HCN surface species on C54-TiSi2(131) with Si and Ti in the outermost layer (axis lengths a < b < c) | rev-vdW-DF2 (remark: this method missed its lab check on binding energies; the surface itself rearranges) | harmonic free energy of adsorption at 10 Pa (200 °C) -0.83 eV | harmonic free energy of adsorption at 10 Pa (300 °C) -0.57 eV | harmonic free energy of adsorption at 10 Pa (400 °C) -0.31 eV
amorphous SiO2 with 4.1 OH per nm², etch step (*O)2SiF2 + HCl(g) → (*O)SiClF2 + *OH (HCl breaking the Si-O back bond), at a site where one Si atom starts bonded to F at 1.58, F at 1.58, O at 1.59, O at 1.61 Å, 1.45 nm² cell | r²SCAN+rVV10 (remark: one patch of a glass that a learned potential made; one site of one small amorphous model; the reference surface relaxed to a lower form; the surface is metastable, as it has a lower form) | zero-point correction to the activation barrier (from the adsorbed state) 0.02 eV | zero-point correction to the transition-state energy (relative to the separated reactants) 0.07 eV | zero-point correction to the adsorption energy before reaction 0.05 eV | zero-point correction to the reaction energy (from the separated reactants to the product) 0.12 eV
aqueous-phase [Cr(NO3)(H2O)5]2+, octahedral, quartet, ligand bound by 1 O; ligand, in any protonation state: nitrate | ωB97M-V/SMD//B3LYP-D4 with no outer waters | Wiberg bond order from Cr to the ligand's O 0.42 | lowest Wiberg bond order from Cr to water 0.34 | highest Wiberg bond order from Cr to water 0.38
the aqueous equilibrium [Au(H2O)2]⁺ + C6H4N3⁻ ⇌ [Au(C6H4N3)(H2O)] + H2O, ligand, in any protonation state: benzotriazole | ωB97M-V/C-PCM//B3LYP-D4 with no outer waters (remark: the same calculation in ωB97M-V/SMD missed its lab check) | log10 of the binding constant at 25 °C 20.7
a 2-atom Ti cluster on a free monolayer of MoS2, with one top S in 16 missing, lowest form found, unreacted with the surface | HSE06+D3(BJ)//r²SCAN+rVV10 (remark: the same calculation in r2SCAN+rVV10 missed its lab check; rests on an intact structure that is metastable against reacting with the surface; the flat form isn't level) | binding energy per atom against free atoms (positive if bound) 4.27 eV
bare TiN (100) substrate, F atom (bonded to Si, and to Ti of the surface; one of 4 alike) of intact adsorbed SiF4, coverage 0.86 per nm² | RPBE ΔSCF on r²SCAN+rVV10 geometries (remark: its lab check passed, but had no case like this) | core-level F 1s binding energy (from the Fermi level, calibrated to one measured line) 686.87 eV
HCl on an otherwise clean W(110) surface, coverage 0.88 per nm², reacted: split into Cl (on W) and H (on W), 1 Cl-H bond opened | RPBE (remark: the same calculation in r2SCAN+rVV10 missed its lab check; other products may be lower) | reactive adsorption energy from the gas (negative if exothermic) -2.15 eV
InGaZnO4 quenched into the amorphous state at 270 K ps⁻¹, O atom (bonded to 1 Ga and 3 Zn; to 1 Ga and 2 Zn without the defect; 2.46 Å from the defect) at interstitial H (charge -1; as H on metal; nearest metals Zn at 1.7 Å, Zn at 1.7 Å, Zn at 2.4 Å, Zn at 2.5 Å and Zn at 3.0 Å) | r²SCAN (remark: such values missed their lab check; a learned potential made the glass; usually not the lowest form at this charge) | quadrupole coupling C_Q of ¹⁷O -3.61 MHz | field-gradient asymmetry η 0.66
Ta2O5 cluster model TaO(OH)2-OTaO(OH)2 in the intermediate state of its Ta–O bond-breaking reaction with Cl⁻ in water, 3 further explicit waters, etchant at 1 mol/L, a path on which the metal first binds the new group; at this point: with the bond whole and a new group other than water on the metal | B3LYP-D4/C-PCM | Ta-O distance (bond to the leaving group) 2.183 Å | Ta-Cl distance (new bond) 2.702 Å | angle between the new bond and the bond to the leaving group 80 degrees
Sc-substituted wurtzite AlN (25% of all cation sites) with substitution limited to every second c-plane cation layer, stress-free, Al36Sc12N48 cell, uniform polarization reversal through the layered hexagonal structure | r²SCAN+rVV10 | spontaneous polarization (half the charge switched along c) 119.7 μC/cm² | mean travel of the anions relative to the cations 1.138 Å | effective charge of an anion over its travel -2.96 e
an isolated pair of neutral Be and Te atoms, lowest electronic state found | scalar-relativistic r²SCAN | energy of the next electron configuration found above the lowest (2 Å apart) 0.78 eV
reaction InH2Cl(g) + e⁻ → InHCl⁺(g) + H(g) + 2e⁻ | ωB97M-V//ωB97X-D3(BJ) (remark: not checked against measurements) | thermochemical threshold energy at 0 K 10.31 eV
gas-phase dissociation ZrF(NMe2)2 → Zr(NMe2)2 + F | ωB97M-V//ωB97X-D3(BJ) (remark: not checked against measurements; a ground state's spin is unsure; spin-contaminated) | bond dissociation energy at 0 K 6.92 eV
the transition state of the gas-phase oxidative addition Ru(dmbd)(CO)2 + CH4 → RuH(dmbd)(CH3)(CO)2, singlet path, step 1 of 2; dmbd: 2,3-dimethylbutadiene | ωB97X-D3(BJ) | magnitude of the imaginary frequency 253 cm-1 | total Hirshfeld charge on the first reactant's atoms 0.01 e
gas-phase reaction TaCp(CO)4 → Ta(CO)4 + Cp | r²SCAN-D4//PBE0-D3(BJ) (remark: not checked against measurements) | reaction enthalpy at 298 K 485.4 kJ/mol
amorphous Al2O3 with 7.2 OH per nm², reaction [C4H11O3Si]* + Mo(CO)6 → [C4H11O3Si]Mo(CO)5* + CO at a full inhibitor layer of butyltrihydroxysilane (bound by Si(nBu)(OH)3 + OH* → SiC4H11O3* + H2O; 3.6 per nm²), less one molecule per cell,, 1.11 nm² cell, gas at 10 Pa | transition-state theory on rev-vdW-DF2//r²SCAN+rVV10 (remark: not checked against measurements; one patch of a glass that a learned potential made; the reference layer relaxed to a lower form; the slab has a lower form; with estimated vibrations) | log10 of the net rate per site in s⁻¹, ignoring competing reactions (150 °C) -10.9 | log10 of the net rate per site in s⁻¹, ignoring competing reactions (250 °C) -8.8 | log10 of the net rate per site in s⁻¹, ignoring competing reactions (350 °C) -7.4